Simulation summary

According to DD-RSH-CAM, Nb on Cd's site in zinc-blende CdTe (F-43m) has a shortest Nb–Te bond length, q = +2 of 2.68 Å, a Nb dopant offset from the lattice site at q = +2 of 0.06 Å, a shortest Nb–Te bond length, q = +1 of 2.73 Å, a Nb dopant offset from the lattice site at q = +1 of 0.07 Å, a shortest Nb–Te bond length, q = 0 of 2.79 Å and a Nb dopant offset from the lattice site at q = 0 of 0.16 Å.